Calculated properties

Task: estimate the r2SCAN on r2SCAN+rVV10 geometries result for a free-standing (011) slab of polar orthorhombic (Pca21) HfO2 with 8 cation layers (c is the polar axis, O adatoms bound as peroxide, 1 per 37 Å² on each surface) (remark: not checked against measurements; it may have no barrier to the lower form; only metastable).
Answer: vacuum level difference between the polar faces (positive minus negative) -1.19 eV